Simulation summary

PBEsol+SOC gives GdHO [P4/nmm] a largest spin moment on one atom of 6.748 μB and a largest orbital moment on one atom, in size of 0.013 μB.
AM05 gives Cs2MoOBr5 [I4mm] (+3% biaxial strain in the (001) plane) a largest spin moment on one atom of 0.839 μB, an energy relative to the unstrained cell of 2.244 meV/atom and a mean in-plane stress, positive in tension of 0.330 GPa.
r2SCAN+rVV10 predicts that Fr2Mn2BrCl5 [Amm2] (+1.6% uniaxial strain along [100]) (remark: not the ground state) has a largest spin moment on one atom of 4.552 μB, an energy relative to the unstrained cell of 1.200 meV/atom and a uniaxial stress, positive in tension of 0.807 GPa.
r2SCAN+D3(BJ) predicts that Br₂O₂SmY [Imma] (+0.5% biaxial strain in the (001) plane) has a largest spin moment on one atom of 4.864 μB and a mean in-plane stress, positive in tension of 0.660 GPa.
r2SCAN+rVV10 gives Ba₃NiO₄ [R-3c] (+2.4% uniaxial strain along [11-20], other dimensions held) a largest spin moment on one atom of 1.381 μB.
r2SCAN-L gives BaCuAuF6 [C2] (remark: doubtful: the run may have ended in a false, metastable or unconverged electronic or spin state) a largest spin moment on one atom of 0.000 μB.
HSEsol gives Ag₃AuTi₂ [P4mm] a largest spin moment on one atom of 0.551 μB.
HSE06 hybrid DFT predicts that BBa₂O₆Ru [Fm-3m] (remark: not the ground state) has a largest spin moment on one atom of 1.702 μB.